Crystal	System	Functional	Remark	Nearest-neighbour Ni_ads–Al_surf distance [Å]	Shortest bond from adsorbate Ni to surface Ni [Å]	Nearest-neighbour C_ads–Al_surf distance [Å]	Nearest-neighbour Cl_ads–Al_surf distance [Å]	Adsorbate Ni–C bond length [Å]	Longest carbon-nitrogen bond length in the adsorbate [Å]
Ni(tmeda)(CH3)Cl adsorbed on Al/Ni-terminated NiAl(110)	tmeda: tetramethylethylenediamine	rev-vdW-DF2	a bond is so stretched that an adsorbate may be little more than its pieces	2.46	2.67	2.22	2.27	1.99	1.48